Calculated properties

Q: What does DFT (r2SCAN) give for a neutral Co-on-Fe antisite (6-fold site) in FeCo2 (space group R3m) (24-atom cell)?
A: The density of states within about 0.4 eV of the Fermi level is 0.806 states/eV per atom, the spin polarisation near the Fermi level is -70.56 %, the net spin moment of the cell is 49.54 μB and the largest spin moment on one atom is 3.036 μB.

Q: What does r²SCAN+rVV10 give for monoclinic Cr3Ga4 (space group C2/m, #12)?
A: The density of states within about 0.4 eV of the Fermi level is 0.657 states/eV per atom.

Q: What does PBEsol+D3(BJ)-ATM give for P-site As in trigonal SrYPt2P2 (space group P-3m1, #164) (1/8 substitution)?
A: The density of states within about 0.4 eV of the Fermi level is 0.354 states/eV per atom.

Task: estimate the DFT (r2SCAN) result for hexagonal TaFeB4 (space group P6/mmm, #191).
Answer: density of states within about 0.4 eV of the Fermi level 0.339 states/eV per atom